With r²SCAN+rVV10, we obtain for the band of the bend of OH bonded to Hf (mixed with the torsion of OH bonded to Si; one mode per cell) at the reacting site after the step O-HfCl2(OH)* + H2O → O-HfCl(OH)2* + HCl (earlier: HfCl4 binds at O-H and loses Cl as HCl, then H2O replaces the grafted group's Cl with OH, releasing HCl) on α-cristobalite SiO₂(101) surface with 4.9 single silanol groups per nm² (1.6 nm² supercell) (remark: not checked against measurements; the product may have lower forms; less sure, as it couples to atoms that were held) an infrared intensity (per cell, field normal to the surface) of 7.1 km/mol.
With rev-vdW-DF2, we obtain for the band of the Hf-Cl stretch of Cl bonded to Hf (the higher in wavenumber of 2 such; one mode per cell) at the reacting site before the step HfCl3* → HfCl2* + Cl* (earlier: HfCl4 dissociates at its bond to Cl) on pristine Si(100) in the p(2×2) asymmetric-dimer structure (1.2 nm² supercell) (remark: not checked against measurements) an infrared intensity (per cell, field normal to the surface) of 17 km/mol.